First-principles data

| compound | symmetry | method | remark | largest atomic magnetic moment [μB] | volume magnetization μ0M [T] | FM stabilisation energy against the most favourable competing order [meV per magnetic atom] |
|---|---|---|---|---|---|---|
| Mo4 O24 P5 | Cc | r²SCAN+U | the magnetic order is undecided | 0.43 | 0.02 | 0.0 |